crystal & symmetry & case & functional & remark & surface energy [J/m2] \\
\hline
orthorhombic V$_2$O$_5$ & Pmmn & (010) face, 17.4 Å thin film & DFT (LDA) & - & 0.87 \\
orthorhombic ZrHf$_3$O$_8$ & Cmmm & (100) face, 3.4 Å thin film & r²SCAN+D3(BJ)-ATM & doubtful: it includes the strain energy of another functional's geometry & 2.37 \\
tetragonal Zr$_2$CN & P4/mmm & (110) face, 4.7 Å thin film & AM05 & doubtful: it includes the strain energy of another functional's geometry & 1.80 \\
rock-salt LaTe & Fm$\bar{3}$m & (001) face, 19.5 Å thin film & DFT (LDA) & doubtful: it includes the strain energy of another functional's geometry & 0.56 \\
FeB-type HfSi & Pnma & (100) surface, 3.5 Å film & PW91 & doubtful: it includes the strain energy of another functional's geometry & 2.32 \\
rhombohedral TlSbPBr & R3m & (11$\bar{2}$0) face, 6.0 Å thin film & DFT (PBEsol) & - & 0.28 \\
HfSiO4 & I41/amd & (110) surface, 4.7 Å film & SevenNet-0 (machine-learned potential) & - & 1.22 \\
D022-TiGa$_3$ & I4/mmm & (100) face, 5.7 Å thin film & SCAN & doubtful: it includes the strain energy of another functional's geometry & 1.71 \\